Computed values

scalar-relativistic MP2 gives an isolated system of one neutral boron atom and one neutral iridium atom (lowest electronic state found, unrestricted calculation) (remark: unlike r2SCAN's) a net number of unpaired electrons at 1.5 Å of 0.00. scalar-relativistic CCSD(T) predicts that an isolated system of one neutral strontium atom and one neutral thallium atom (lowest electronic state found, unrestricted calculation) (remark: unlike r2SCAN's) has a net number of unpaired electrons at 0.6 Å of 3 and a net number of unpaired electrons at 2.8 Å of 1. scalar-relativistic CCSD(T) gives an isolated system of one neutral scandium atom and one neutral gold atom (lowest electronic state found, unrestricted calculation) (remark: unlike r2SCAN's) a net number of unpaired electrons at 1.8 Å of 0.00, a net number of unpaired electrons at 2 Å of 0.00 and a net number of unpaired electrons at 2.2 Å of 0.00. scalar-relativistic CCSD(T) gives an isolated system of one neutral scandium atom and one neutral copper atom (lowest electronic state found, unrestricted calculation) (remark: less sure, as one determinant describes the pair poorly; unlike r2SCAN's) a net number of unpaired electrons at 0.25 Å of 0.00. scalar-relativistic PBE0 predicts that an isolated pair of neutral Os and Pb atoms (lowest electronic state found, spin-unrestricted) (remark: unlike r2SCAN's) has a net number of unpaired electrons at 0.5 Å of 0.00. scalar-relativistic PBE0 predicts that an isolated system of one neutral technetium atom and one neutral gold atom (lowest electronic state found, unrestricted calculation) (remark: unlike r2SCAN's) has a net number of unpaired electrons at 1.5 Å of 2. scalar-relativistic r2SCAN predicts that an isolated pair of neutral F and Cl atoms (lowest electronic state found, spin-unrestricted) has a net number of unpaired electrons at 1 Å of 0.00, a net number of unpaired electrons at 1.1 Å of 0.00, a net number of unpaired electrons at 1.2 Å of 0.00, a net number of unpaired electrons at 1.3 Å of 0.00, a net number of unpaired electrons at 1.4 Å of 0.00 and a net number of unpaired electrons at 1.5 Å of 0.00. scalar-relativistic r2SCAN predicts that an isolated system of one neutral bromine atom and one neutral barium atom (lowest electronic state found, unrestricted calculation) has a net number of unpaired electrons at 0.8 Å of 1, a net number of unpaired electrons at 0.9 Å of 1, a net number of unpaired electrons at 1 Å of 1, a net number of unpaired electrons at 1.2 Å of 3, a net number of unpaired electrons at 1.3 Å of 3 and a net number of unpaired electrons at 1.4 Å of 3.